{"compound": "MgBeSi2As4", "space_group": "No. 82", "method": "HSE06", "remark": "doubtful: it includes the strain energy of another functional's geometry", "energy of mixing from MgSiAs2 and BeSiAs2 in the I-42d structure [meV/atom]": 48.39}